Simulation summary

* ZnHgS$_2$ [P$\bar{4}$m2, #115]: DFT-PBEsol D$_{calc}$ 6.203 g/cm³, mean NN distance 2.385 Å, mean Zn–neighbor distance (4 nearest neighbors) 2.336 Å, mean Hg–neighbor distance (4 nearest neighbors) 2.532 Å
* cubic antiperovskite Ca$_3$NSb, +0.8% uniaxial strain parallel to [001]: DFT (LDA) E$_{strained}$ − E$_{unstrained}$ 0.536 meV atom⁻¹, longitudinal stress in uniaxial tension (+) or compression (−) 1.090 GPa